Simulation summary

compound & space group & system & method & remark & result \\
\hline
GaN & - & vacancy-S pair (VN–SN), net spin 0 μB at charge +2 and 1 μB at charge +1 & HSE06 & the pair isn't bound at some charges; such energies were too low in their lab check & photon energy of vertical emission on electron capture at charge +2, if radiative 0.11 eV; vertical optical transition energy for electron ionization at q = +1 1.59 eV; Eem for hole capture at q = +1 (vertical, if radiative) 1.63 eV; vertical photoionization energy for hole emission from charge state +2 3.11 eV \\
GaP & - & Nb substituting for Ga (NbGa), net spin 1 μB at charge +1 and 2 μB at charge 0 & r2SCAN & such energies were too low in their lab check & photon energy of vertical emission on electron capture at charge +1, if radiative 1.43 eV; vertical optical transition energy for electron ionization at q = 0 1.65 eV; Eem for hole capture at q = 0 (vertical, if radiative) 0.20 eV; vertical photoionization energy for hole emission from charge state +1 0.42 eV \\
m-ZrO₂ & - & Ti substituting for Zr (TiZr), net spin 1 μB at charge -1 and 2 μB at charge -2 & r2SCAN & one charge would lose its carrier to a band; the host also self-traps holes; such energies were too low in their lab check & Eem for hole capture at q = -2 (vertical, if radiative) 3.66 eV \\
tetragonal rutile SnO₂ & - & Cu substituting for Sn (CuSn), net spin 4 μB at charge +1 and 3 μB at charge 0, in a metastable form at charge 0 & DD-r2SCAN & the spin is unsure; such values missed their lab check & photon energy of vertical emission on electron capture at charge +1, if radiative 1.76 eV; vertical photoionization energy for hole emission from charge state +1 2.23 eV \\
alpha-Al₂O₃ & - & Ni substituting for Al (NiAl), net spin 0 μB at charge +1 and 1 μB at charge 0 & HISS & such values missed their lab check & photon energy of vertical emission on electron capture at charge +1, if radiative 6.43 eV; vertical optical transition energy for electron ionization at q = 0 9.00 eV; Eem for hole capture at q = 0 (vertical, if radiative) 0.44 eV; vertical photoionization energy for hole emission from charge state +1 3.02 eV \\
wurtzite BeO & - & Be monovacancy (VBe), net spin 1 μB at charge -1 and 0 μB at charge -2 & HISS & such values missed their lab check & photon energy of vertical emission on electron capture at charge -1, if radiative 6.37 eV; vertical optical transition energy for electron ionization at q = -2 9.27 eV; Eem for hole capture at q = -2 (vertical, if radiative) 1.57 eV; vertical photoionization energy for hole emission from charge state -1 4.47 eV \\
AlN & - & vacancy-C pair (VAl–CN), net spin 1 μB at charge -1 and 0 μB at charge -2 & DD-r2SCAN & one charge is never the lowest (negative U); a lower electronic state was found; such values missed their lab check & photon energy of vertical emission on electron capture at charge -1, if radiative 2.89 eV; vertical optical transition energy for electron ionization at q = -2 4.39 eV; Eem for hole capture at q = -2 (vertical, if radiative) 2.26 eV; vertical photoionization energy for hole emission from charge state -1 3.76 eV \\
quartz (SiO₂) & P3₂21 & K-C pair (Kᵢ–C_O), net spin 2 μB at charge +1 and 1 μB at charge 0, in a metastable form at charge 0 & r2SCAN & such energies were too low in their lab check & photon energy of vertical emission on electron capture at charge +1, if radiative 2.17 eV; vertical optical transition energy for electron ionization at q = 0 4.58 eV; Eem for hole capture at q = 0 (vertical, if radiative) 2.03 eV; vertical photoionization energy for hole emission from charge state +1 4.44 eV \\
monoclinic HfO₂ & P2₁/c & vacancy-W pair (VHf–WHf), net spin 1 μB at charge -1 and 0 μB at charge -2 & HISS & one charge is never the lowest (negative U); such values missed their lab check & photon energy of vertical emission on electron capture at charge -1, if radiative 2.75 eV; vertical optical transition energy for electron ionization at q = -2 6.12 eV \\
hexagonal La2O3 & P-3m1 & C on La's site, net spin 2 μB at charge +3 and 1 μB at charge +2 & HSE06 & the same atoms are lower as another defect; such energies were too low in their lab check & photon energy of vertical emission on electron capture at charge +3, if radiative 3.56 eV \\
ZrHfO₄ & Pc & Au substituting for Hf (AuHf), net spin 1 μB at charge -2 and 0 μB at charge -3 & HSE06 & it has rearranged away from the named sites; such energies were too low in their lab check & photon energy of vertical emission on electron capture at charge -2, if radiative 0.88 eV; vertical optical transition energy for electron ionization at q = -3 4.01 eV \\
beta-Ga₂O₃ & C2/m & Au substituting for Ga (AuGa), on the Ga site with 6 O neighbours at a mean 2.00 Å, net spin 0 μB at charge 0 and 1 μB at charge -1 & HISS & the host also self-traps holes; such values missed their lab check & Eem for hole capture at q = -1 (vertical, if radiative) 2.29 eV; vertical photoionization energy for hole emission from charge state 0 5.35 eV \\
4H-SiC & P63mc & Cl on C's site next to interstitial F, on the hexagonal site of C, net spin 1 μB at charge +1 and 0 μB at charge 0 & DD-r2SCAN & such values missed their lab check & photon energy of vertical emission on electron capture at charge +1, if radiative 0.48 eV; vertical optical transition energy for electron ionization at q = 0 1.28 eV; Eem for hole capture at q = 0 (vertical, if radiative) 2.22 eV; vertical photoionization energy for hole emission from charge state +1 3.03 eV \\
ZnGaInO₄ & P2/m & W-Ga pair (WIn–GaZn), with its cations ordered, on the In site with 6 O neighbours at a mean 2.19 Å, net spin 1 μB at charge +3 and 2 μB at charge +2 & HISS & the pair isn't bound at some charges; such values missed their lab check & photon energy of vertical emission on electron capture at charge +3, if radiative 0.16 eV; vertical optical transition energy for electron ionization at q = +2 2.38 eV; Eem for hole capture at q = +2 (vertical, if radiative) 1.67 eV; vertical photoionization energy for hole emission from charge state +3 3.88 eV \\
Si & - & substitutional Cd (CdSi), net spin 2 μB at charge 0 and 1 μB at charge -1 & HISS & the spin is unsure; such values missed their lab check & photon energy of vertical emission on electron capture at charge 0, if radiative 0.62 eV; vertical optical transition energy for electron ionization at q = -1 0.94 eV; Eem for hole capture at q = -1 (vertical, if radiative) 0.48 eV; vertical photoionization energy for hole emission from charge state 0 0.80 eV \\
anatase TiO₂ & - & Bi substituting for Ti (BiTi), net spin 0 μB at charge +1 and 1 μB at charge 0 & HISS & one charge is never the lowest (negative U); the host also self-traps holes; such values missed their lab check & Eem for hole capture at q = 0 (vertical, if radiative) 2.44 eV \\